First-principles data

r2SCAN+rVV10 on r2SCAN geometries gives cleavage on the (110) plane of VN (Fm-3m) (cut between atomic planes 1.45 Å apart, with V and N outermost on both sides) (remark: not checked against measurements; a lower magnetic state may have been missed; in r2SCAN the structure is unstable, or nearly so, even before it's strained; r2SCAN probably overstates the clean faces' magnetism) a rigid work of separation (both faces together, unrelaxed) of 6.52 J/m².
LC-ωPBE-D3(BJ)/SMD//B3LYP-D4 gives NH3 attack on a Si(OSiH3)3-OH cluster representing SiO2 with Si–O bond rupture in aqueous medium (3 additional explicit water molecules, 1 M etchant, associative mechanism) (remark: this method missed its lab check; a structure keeps a stray imaginary mode) a Gibbs energy of the third intermediate relative to the separated reactants (adduct, 25 °C) of 98.7 kJ/mol.
PBEsol predicts that the band of the O-H stretch of weakly hydrogen-bonded OH bonded to Si (the lower in wavenumber of 2 such; 2 modes per cell) at the reacting site before the step Ru(chd)(CO)3 → Ru(chd)(CO)2* + CO (chd = 1,3-cyclohexadiene) on Q³ α-cristobalite SiO2(101) surface (4.9 SiOH nm⁻²) (cell area 1.6 nm²) (remark: not checked against measurements) has an infrared intensity (per cell, field normal to the surface) of 27 km/mol.
transition-state theory with Eckart tunneling on ωB97M-V//ωB97X-D3(BJ) gives the vapor-phase oxidative addition (OA) step RuCl2(CO)2 + HI → RuHCl2I(CO)2 (remark: this method missed its lab check on rates; one step's saddle wasn't found in DFT; may be far slower at low pressure) a log10 of the reaction probability per collision (100 °C, high-pressure limit) of -10.8, a log10 of the reaction probability per collision (200 °C, high-pressure limit) of -9.3, a log10 of the reaction probability per collision (300 °C, high-pressure limit) of -8.3 and a log10 of the reaction probability per collision (400 °C, high-pressure limit) of -7.5.
HISS gives O-site C with added F close to the a-Al2O3/a-InGaZnO4 interface (distance from interface 1 into the amorphous InGaZnO4: 1.2 Å) (remark: one site in one model; a nearby site is lower; a lower state of another sort isn't counted; includes a wider rearrangement of the stack; an unsure charge correction; its depth differs with its charge; not checked against measurements) a binding energy (positive if bound) relative to a free F atom (charge +5 before and after) of 6.70 eV.
HISS + one-dimensional multiphonon theory with HSE06 coupling predicts that a defect pair of substitutional scandium on the hafnium site and an oxygen vacancy (Sc_Hf–V_O) in m-HfO2 (3-fold Hf-coordinated O site, mean distance 2.08 Å, total magnetic moment 0 μB for q = +1 and 1 μB for q = 0, metastable configuration for q = 0) (remark: from an extrapolated curve; near or past the s-wave limit, so it only shows fast capture; such values missed their lab check badly, and real capture can be far faster) has a direct multiphonon capture cross-section at 300 K (electron capture at charge +1) of 1.2e-14 cm².
RPBE predicts that diffusion of the F interstitial or interstitialcy along the (11-22) twin boundary in WC-type TaN (remark: not checked against measurements) has a segregation energy from the same defect in bulk TaN (negative if bound) of -4.51 eV.
optB88-vdW//rev-vdW-DF2 predicts that HCOOH* → HCOO* + H* on Ir(111) at a MeCp precoverage of 1.9 nm⁻² (surface cell area 1.61 nm²) (remark: not checked against measurements) has a reaction energy (each species adsorbed separately) of -0.64 eV.